First-principles data

When a free-standing (001) film of 6 cation layers cut from tetragonal (P42/nmc) HfO2 (indexed on a 3.6 × 3.6 × 5.2 Å cell, with 2 H2O taken up on each face per 25 Å² cell) is calculated with HSE06 on r2SCAN+rVV10 geometries (remark: not checked against measurements; the film left that phase as it relaxed, and what it became depends on the search), the slab energy in excess of the bulk crystal and free H2O at 0 K, divided by the total area of both surfaces is -0.392 J m-2 and the ΔE vs. bulk m-phase (P21/c) and free H2O at 0 K is 51.0 meV per cation.